| compound | symmetry | method | result |
|---|---|---|---|
| C12H7Cl4NO2S | P-1 | r²SCAN+rVV10 | density of states effective mass for electrons 2.9 m₀; CB effective density of states at 300 K 1.2e+20 per cm³; CB1–CB2 separation 0.23 eV; effective mass of a hole (m*h) 37 m₀; valence band DOS mass 14 m₀; NV (300 K) 1.3e+21 per cm³ |
| TaPNCl7 | P21/c | r²SCAN+rVV10 | density of states effective mass for electrons 17 m₀; CB effective density of states at 300 K 1.7e+21 per cm³; CB1–CB2 separation 0.00 eV; effective mass of a hole (m*h) 9.4 m₀; valence band DOS mass 8.5 m₀; NV (300 K) 6.2e+20 per cm³ |
| Zr2N2Se | P63/mmc | r²SCAN | density of states effective mass for electrons 0.72 m₀; CB effective density of states at 300 K 1.5e+19 per cm³; CB1–CB2 separation 0.39 eV; effective mass of a hole (m*h) 0.49 m₀; valence band DOS mass 0.49 m₀; NV (300 K) 8.6e+18 per cm³ |
| Sr2PuS4 | Pbam | r²SCAN+rVV10 | density of states effective mass for electrons 2.7 m₀; CB effective density of states at 300 K 1.1e+20 per cm³; ΔE to next CB (same spin) 0.00 eV; ΔE from CBM to opposite-spin CBM 1.34 eV; effective mass of a hole (m*h) 2.7 m₀; valence band DOS mass 1.7 m₀ |
| KPdCl2F | P4/mmm | r²SCAN | density of states effective mass for electrons 2.1 m₀; CB effective density of states at 300 K 7.9e+19 per cm³; ΔE to next CB (same spin) 1.42 eV; effective mass of a hole (m*h) 0.46 m₀; valence band DOS mass 2.9 m₀; NV (300 K) 1.2e+20 per cm³ |
| TcOF2 | Pnna | r²SCAN | density of states effective mass for electrons 8.1 m₀; CB effective density of states at 300 K 5.7e+20 per cm³; ΔE to next CB (same spin) 0.12 eV; effective mass of a hole (m*h) 2.3 m₀; valence band DOS mass 6.5 m₀; NV (300 K) 4.1e+20 per cm³ |
| K2Li12Te7 | P-3 | r²SCAN | density of states effective mass for electrons 2.2 m₀; CB effective density of states at 300 K 7.9e+19 per cm³; CB1–CB2 separation 0.11 eV; effective mass of a hole (m*h) 0.96 m₀; valence band DOS mass 2.7 m₀; NV (300 K) 1.1e+20 per cm³ |
| Rb3VBr6 | P21/c | r²SCAN+U+rVV10 | density of states effective mass for electrons 9.3 m₀; CB effective density of states at 300 K 7.1e+20 per cm³; ΔE to next CB (same spin) 0.00 eV; ΔE from CBM to opposite-spin CBM 1.23 eV; effective mass of a hole (m*h) 12 m₀; valence band DOS mass 8.2 m₀ |
| KNaSe | Pnma | r²SCAN+rVV10 | density of states effective mass for electrons 0.26 m₀; CB effective density of states at 300 K 3.4e+18 per cm³; CB1–CB2 separation 1.45 eV; effective mass of a hole (m*h) 2.3 m₀; valence band DOS mass 2.6 m₀; NV (300 K) 1.1e+20 per cm³ |
| C2H8Cl2CoN4S2 | Cc | r²SCAN+rVV10 | density of states effective mass for electrons 5.2 m₀; CB effective density of states at 300 K 2.9e+20 per cm³; ΔE to next CB (same spin) 0.00 eV; ΔE from CBM to opposite-spin CBM 1.82 eV; effective mass of a hole (m*h) 5.9 m₀; valence band DOS mass 3.7 m₀ |
| Np(SO4)2 | C2/m | r²SCAN | density of states effective mass for electrons 16 m₀; CB effective density of states at 300 K 1.6e+21 per cm³; ΔE to next CB (same spin) 0.22 eV; ΔE from CBM to opposite-spin CBM 1.04 eV; effective mass of a hole (m*h) 5.4 m₀; valence band DOS mass 9.3 m₀ |
| Ag3ClF4 | Cc | r²SCAN | density of states effective mass for electrons 3.2 m₀; CB effective density of states at 300 K 1.5e+20 per cm³; ΔE to next CB (same spin) 0.04 eV; ΔE from CBM to opposite-spin CBM 0.09 eV; effective mass of a hole (m*h) 1.8 m₀; valence band DOS mass 3.1 m₀ |
| CuAlBrCl3 | P1 | r²SCAN+rVV10 | density of states effective mass for electrons 0.40 m₀; CB effective density of states at 300 K 6.4e+18 per cm³; CB1–CB2 separation 1.23 eV; effective mass of a hole (m*h) 13 m₀; valence band DOS mass 12 m₀; NV (300 K) 1e+21 per cm³ |
| cadmium metaphosphate (CdP2O6) | C2/c | r²SCAN | density of states effective mass for electrons 0.51 m₀; CB effective density of states at 300 K 9.1e+18 per cm³; CB1–CB2 separation 1.50 eV; effective mass of a hole (m*h) 3.3 m₀; valence band DOS mass 3.5 m₀; NV (300 K) 1.7e+20 per cm³ |
| Rb2PaPu2S6 | C2/m | r²SCAN+rVV10 | density of states effective mass for electrons 12 m₀; CB effective density of states at 300 K 9.9e+20 per cm³; ΔE to next CB (same spin) 0.00 eV; effective mass of a hole (m*h) 26 m₀; valence band DOS mass 11 m₀; NV (300 K) 9.5e+20 per cm³ |
| RaNiH6 | R-3m | r²SCAN | density of states effective mass for electrons 1.3 m₀; CB effective density of states at 300 K 3.9e+19 per cm³; CB1–CB2 separation 3.01 eV; effective mass of a hole (m*h) 1.3 m₀; valence band DOS mass 1.5 m₀; NV (300 K) 4.6e+19 per cm³ |
| CaIrF5 | C2/c | r²SCAN | density of states effective mass for electrons 5.2 m₀; CB effective density of states at 300 K 3e+20 per cm³; CB1–CB2 separation 1.15 eV; effective mass of a hole (m*h) 4.5 m₀; valence band DOS mass 7.7 m₀; NV (300 K) 5.4e+20 per cm³ |
| RbKSeO3 | P-3m1 | r²SCAN | density of states effective mass for electrons 2.4 m₀; CB effective density of states at 300 K 9.3e+19 per cm³; CB1–CB2 separation 0.56 eV; effective mass of a hole (m*h) 5.1 m₀; valence band DOS mass 5.0 m₀; NV (300 K) 2.8e+20 per cm³ |
| HgFeO3 | P21/m | r²SCAN+U+rVV10 | density of states effective mass for electrons 1.4 m₀; CB effective density of states at 300 K 4.2e+19 per cm³; ΔE to next CB (same spin) 1.94 eV; effective mass of a hole (m*h) 1.2 m₀; valence band DOS mass 4.8 m₀; NV (300 K) 2.6e+20 per cm³ |
| Cr5Al | Cmmm | r²SCAN | density of states effective mass for electrons 1.1 m₀; CB effective density of states at 300 K 2.8e+19 per cm³; ΔE to next CB (same spin) 0.03 eV; effective mass of a hole (m*h) 0.38 m₀; valence band DOS mass 0.69 m₀; NV (300 K) 1.4e+19 per cm³ |
| NaNdSe2 | R-3m | r²SCAN+rVV10 | density of states effective mass for electrons 1.2 m₀; CB effective density of states at 300 K 3.4e+19 per cm³; CB1–CB2 separation 2.41 eV; effective mass of a hole (m*h) 1.1 m₀; valence band DOS mass 3.3 m₀; NV (300 K) 1.5e+20 per cm³ |
| Ce5Gd2O13 | R3m | r²SCAN | density of states effective mass for electrons 13 m₀; CB effective density of states at 300 K 1.2e+21 per cm³; ΔE to next CB (same spin) 0.00 eV; effective mass of a hole (m*h) 20 m₀; valence band DOS mass 14 m₀; NV (300 K) 1.3e+21 per cm³ |
| Cs2KTaPo4 | I-42m | r²SCAN+rVV10 | density of states effective mass for electrons 0.84 m₀; CB effective density of states at 300 K 1.9e+19 per cm³; CB1–CB2 separation 0.06 eV; effective mass of a hole (m*h) 0.85 m₀; valence band DOS mass 1.4 m₀; NV (300 K) 4.2e+19 per cm³ |
| ZnMnSi4O10 | P4/ncc | r²SCAN+U | density of states effective mass for electrons 0.55 m₀; CB effective density of states at 300 K 1e+19 per cm³; ΔE to next CB (same spin) 0.50 eV; effective mass of a hole (m*h) 11 m₀; valence band DOS mass 8.9 m₀; NV (300 K) 6.6e+20 per cm³ |
| Pb2(C2O4)Cl2 | C2/m | r²SCAN | density of states effective mass for electrons 6.4 m₀; CB effective density of states at 300 K 4.1e+20 per cm³; CB1–CB2 separation 1.29 eV; effective mass of a hole (m*h) 2.5 m₀; valence band DOS mass 6.6 m₀; NV (300 K) 4.2e+20 per cm³ |
| ZnCoO(PO4) | P-1 | r²SCAN+U | density of states effective mass for electrons 5.5 m₀; CB effective density of states at 300 K 3.2e+20 per cm³; ΔE to next CB (same spin) 0.03 eV; effective mass of a hole (m*h) 4.2 m₀; valence band DOS mass 6.5 m₀; NV (300 K) 4.2e+20 per cm³ |
| Ca2NbN3 | C2/c | r²SCAN | density of states effective mass for electrons 0.98 m₀; CB effective density of states at 300 K 2.4e+19 per cm³; CB1–CB2 separation 1.01 eV; effective mass of a hole (m*h) 0.63 m₀; valence band DOS mass 0.75 m₀; NV (300 K) 1.6e+19 per cm³ |
| ν-dysprosium borate | P-1 | r²SCAN | density of states effective mass for electrons 4.3 m₀; CB effective density of states at 300 K 2.2e+20 per cm³; CB1–CB2 separation 0.19 eV; effective mass of a hole (m*h) 2.5 m₀; valence band DOS mass 3.2 m₀; NV (300 K) 1.4e+20 per cm³ |
| NaLaCu2F8 | I422 | r²SCAN | density of states effective mass for electrons 28 m₀; CB effective density of states at 300 K 3.6e+21 per cm³; ΔE to next CB (same spin) 0.00 eV; effective mass of a hole (m*h) 46 m₀; valence band DOS mass 18 m₀; NV (300 K) 2e+21 per cm³ |
| RbLaCdS3 | Cmcm | r²SCAN+rVV10 | density of states effective mass for electrons 0.36 m₀; CB effective density of states at 300 K 5.4e+18 per cm³; CB1–CB2 separation 0.45 eV; effective mass of a hole (m*h) 2.7 m₀; valence band DOS mass 6.0 m₀; NV (300 K) 3.7e+20 per cm³ |
| Rb4CeTb3S8 | R-3m | r²SCAN+rVV10 | density of states effective mass for electrons 0.87 m₀; CB effective density of states at 300 K 2e+19 per cm³; ΔE to next CB (same spin) 0.00 eV; ΔE from CBM to opposite-spin CBM 0.03 eV; valence band DOS mass 16 m₀; NV (300 K) 1.6e+21 per cm³ |
| Cr2ZrO8 | P-3m1 | r²SCAN+rVV10 | density of states effective mass for electrons 2.8 m₀; CB effective density of states at 300 K 1.2e+20 per cm³; CB1–CB2 separation 0.00 eV; effective mass of a hole (m*h) 3.6 m₀; valence band DOS mass 12 m₀; NV (300 K) 9.8e+20 per cm³ |